Simulation summary

[DFT-r2SCAN] Y2Mg2Nb3B12 (R-3m): D_calc = 5.19 g/cm³, energy above the convex hull of competing phases = 29 meV per atom, cohesive energy = 6.19 eV atom⁻¹, N(EF) = 0.18 per eV per atom
[r2SCAN+rVV10] TlBi(AsO4)2 (Pm): D_calc = 7.05 g/cm³, energy above the convex hull of competing phases = 67 meV per atom, cohesive energy = 4.10 eV atom⁻¹
[PBE] Pt/Re/Ir(111) surface strained by +2% and held at 50 °C: d-band center = -3.02 eV, minimum exchange energy with the second layer = 0.65 eV, ΔE_ads(CO) = -1.39 eV, CO–metal stretching vibration frequency in the atop geometry = 456 cm-1, C-O bond stretching frequency of CO in the on-top position = 2063 cm-1
[r2SCAN+rVV10] InGaTeO6 (P312): E_f = -1.68 eV atom⁻¹